## CdS<sub>6</sub>Se<sub>2</sub>Zn<sub>7</sub> (P1, no. 1), arsenic on the selenium site (AsSe) (next to 4 Zn), 1/4 substitution
MACE-MPA-0 (machine-learned potential) results
substitutional energy: 1.63 eV

## Co2WSi2 (I4/mmm), Mo substituting for W, 1 in 5
optB88-vdW results
remark: doubtful: it includes the strain energy of another functional's geometry
substitutional energy: -0.68 eV